DFT results

monoclinic AcSeBr (P2$_1$/c) was studied in r²SCAN+rVV10, where its net spin moment equals 0.0 Bohr magnetons per atom. hexagonal Na$_2$CdSi (P6$_3$/mmc) was studied in r²SCAN, where its E$_f$ equals -0.1 eV per atom.